DFT results

The vacancy-magnesium pair (V_N–Mg_B) in c-BN (charge +1, spin 1/2, about C3v symmetry, nucleus: B with 4 N at 1.55 to 1.57 Å, 2.58 Å from the atom with the most spin, mean of 3 alike) was studied in HSE (remark: in a test radical the isotropic part was over 25% off the all-electron value), where its principal ¹¹B hyperfine coupling constant of smallest magnitude equals 2.52 MHz, its middle ¹¹B hyperfine tensor eigenvalue (ordered by magnitude) equals 2.61 MHz, its principal ¹¹B hyperfine coupling constant with the largest absolute value equals 4.77 MHz and its core polarisation term of the ¹¹B isotropic HFCC equals -0.16 MHz.